We ran MACE-MPA-0 (machine-learned potential) on Ni4ZrP2(0 0 1) surface (P42/mnm) (t_film = 5.3 Å) and found that its surface energy γ is 1.96 J/m2.

When the neutral point defect N_i in PtRh2LaB (P4/mmm) (supercell of 30 atoms) is calculated with r²SCAN, the near-Fermi-level density of states (DOS, window half-width ≈ 0.4 eV) is 0.266 states/eV per atom.

We ran PBEsol+SOC on Ni substituting for Al in zinc-blende AlAs (F-43m) (1 in 16) (remark: doubtful: the moment doesn't fit the electron count, so bands are partly filled on this k-mesh) and found that its total spin magnetic moment of the cell is 1.882 μB, its largest local magnetic moment (spin contribution) is 0.888 μB and its largest magnitude of the atomic orbital moment μL is 0.097 μB.

We ran revTPSS on BaI4 (P-1) and found that its computed E_gap is 1.79 eV.

We ran PET-OMat-S (machine-learned potential) on the point defect Fe_Pd (site 2 of 3) in Pd5Pt (P-6m2) (1 in every 45 substituted) and found that its substitutional energy is -0.81 eV.

We ran MS-B86bl on the point defect Ru_V in paramontroseite VO2 (12.5% Ru doping) (remark: doubtful) and found that its near-Fermi-level density of states (DOS, window half-width ≈ 0.4 eV) is 0.356 states/eV per atom, its spin polarization around the Fermi energy is 89.38 %, its total spin magnetic moment of the cell is 5.002 μB and its largest local magnetic moment (spin contribution) is 1.179 μB.

When the point defect Br_S in CuBS2 (I-42d) (1 in every 16 substituted) is calculated with SOGGA (remark: doubtful: it includes the strain energy of another functional's geometry), the substitutional energy is 2.04 eV.

When Nb4MoTa3Hf4 (I4mm) is calculated with PBEsol, the atomic volume is 18.6 Å^3/atom.